DFT results

transition-state theory on r²SCAN+rVV10 (no better than guessing on published processes) run on bare Mo(110) versus hydroxylated monoclinic HfO2(-111), with 2.3 terminal OH and 2.3 bridging OH per nm², initial uptake of MoO2Cl2 with no inhibitor, precursor at 10 Pa (remark: this method missed its lab check on sticking probabilities; first steps on ideal surfaces, not a film's selectivity; this approach missed its lab check on selectivity; uptake on Mo(110) may be too high) finished: log10 of the uptake rate on Mo(110) over that on crystalline HfO2 (250 °C) = 0.0, log10 of the uptake rate on Mo(110) over that on crystalline HfO2 (400 °C) = 0.0, log10 of the uptake rate on Mo(110) over that on crystalline HfO2 (550 °C) = 0.0